r2SCAN+U predicts that K2MnO4 (space group Fd-3m) has a largest atomic magnetic moment of 0.89 Bohr magnetons, a μ_0M_s of 0.10 T and an energy by which FM order is favored over the best competing order of 7 meV per magnetic atom. r2SCAN+rVV10 gives P4N4Br8 (space group I-4) a lowest optical phonon frequency at Γ of 29 1/cm and an ω_max(Γ) with LO–TO splitting of 1274 1/cm. r²SCAN predicts that CaBe2AsP (space group Pnma) has an atomic volume of 16 Å³ per atom. r²SCAN predicts that Cs2CrO4 (space group P-3m1) has a theoretical density of 4.08 g/cm3 and a cohesive energy Ec of 4.45 eV/atom. In the lab, Cs2CrO4 (Pnma) shows a density of 4.23 g/cm³ (298 K). r2SCAN+rVV10 predicts that (H2O2)(Br2) (space group P21/c) has a formation energy per atom of -0.3 eV/atom. HSE gives Sc2O2Se (space group P63/mmc) a theoretical bandgap energy of 2.2 eV. r²SCAN predicts that NaYW2O8 (space group I-4) has a formation energy per atom of -2.7 eV/atom. PBEsol+DMFT at 600 K with a fixed double counting, paramagnetic gives VTeSe (space group P21/m) (double counting: fixed, kelvin: 600) a theoretical paramagnetic-phase band gap from dynamical mean-field theory of 0.0 eV, a DMFT mass renormalization of 2.3, a γ_DMFT per f.u. of 20.5 mJ/(mol K²), a maximum single-axis long-lived local moment of the paramagnetic phase from DMFT of 1.1 Bohr magnetons and a largest single-axis instantaneous local moment from dynamical mean-field theory of 2.10 Bohr magnetons.